First-principles data

At the DFT (PBEsol) level, the (110) surface of NbRhCuIn [F-43m] (4.4 Å film) shows a surface energy of 1.72 J m-2.
At the MACE-MPA-0+D3(BJ) (machine-learned potential) level, triclinic Ga$_{14}$Se$_7$Bi$_2$Te$_{12}$ [P1] (dopant pair: middle) shows a defect–defect interaction energy (negative if attractive) of 0.046 eV.
According to r2SCAN+rVV10+SOC, C$_{\mathrm{i}}^{×}$ in rhombohedral Mg$_2$Pt$_3$Ga$_2$ [R-3m] (28-site supercell, all Δμ = 0 relative to the elemental phases) (remark: doubtful: it includes the strain energy of another functional's geometry) has a formation energy of 3.52 eV.
At the r2SCAN+SOC level, the (001) face of monoclinic Lu$_5$Ir$_2$ [C2/c] (10.4-Å-thick slab) (remark: doubtful: it includes the strain energy of another functional's geometry) shows a surface energy of 1.45 J m-2.
At the DFT (PBEsol) level, V$_{\mathrm{Te}}^{×}$ (site 2 of 2) in monoclinic Cd$_3$S$_2$Te [Cm] (36-site supercell, all Δμ = 0 relative to the elemental phases) shows a formation energy of 2.13 eV.
According to r2SCAN meta-GGA, the (100) surface of Cu2GeSe2Te [Imm2] (6.1 Å film) has a mean NN distance of 2.393 angstrom, a film thickness t from the outermost nuclear positions of 4.450 angstrom and a shortest interatomic distance of 2.335 angstrom.
According to r2SCAN meta-GGA, the (001) face of monoclinic Mg$_6$Pt$_5$Ag [P2/m] (13.7-Å-thick slab) has an average DOS within approximately ±0.2 eV of the Fermi level of 0.271 states/eV per atom.
According to AM05, V$_{\mathrm{Zn}}^{×}$ in orthorhombic Mg$_6$ZnGa [Amm2] (32-atom host supercell) has an average DOS within approximately ±0.4 eV of the Fermi level of 0.383 states/eV per atom.
According to DFT (PBEsol), As$_{\mathrm{Mn}}$ in cubic Mn$_3$Pt [Pm-3m] (sublattice concentration 1/24) (remark: doubtful: the cells may be in different spin or electronic states, so their differences needn't come from the stated change) has a net spin magnetic moment per cell of 12.74 μ_B.
According to rMS-RPBEl, V$_{\mathrm{Co}}^{×}$ in cubic FeCoNiAl [F-43m] (32-site supercell, all Δμ = 0 relative to the elemental phases) (remark: doubtful: it includes the strain energy of another functional's geometry) has a formation energy of 1.13 eV.
According to HSE03, Zn$_{\mathrm{Pt}}$ in rhombohedral Pt$_3$Cu$_4$ [R3] (x_Zn = 16.7%) has an average DOS within approximately ±0.4 eV of the Fermi level of 0.293 states/eV per atom.
According to HSEsol, a neutral Y vacancy (next to 1 Ag, 12 Ni and 3 Y) in Y3Ni8Ag [Cm] (36-atom cell) has an average DOS within approximately ±0.4 eV of the Fermi level of 0.582 states/eV per atom.